Calculated properties

adsorbate-free Mo(110) against non-crystalline Si3N4 with 4.3 NH2 and 4.3 NH per square nanometre, initial uptake of Mo(CO)6 after the inhibitor butylamine (100 Pa; a full layer wherever it stays), precursor partial pressure 10 Pa | transition-state theory on optB88-vdW//r2SCAN+rVV10 (no better than guessing on published processes) (remark: r2SCAN+rVV10 missed its lab check on sticking probabilities; first steps on ideal surfaces, not a film's selectivity; one patch of a glass that a learned potential made; the slab has a lower form; this approach missed its lab check on selectivity; uptake on Si3N4 may be too low) | lg of the substrate-to-substrate uptake rate ratio, Mo(110) divided by Si3N4, T = 150 °C -37.6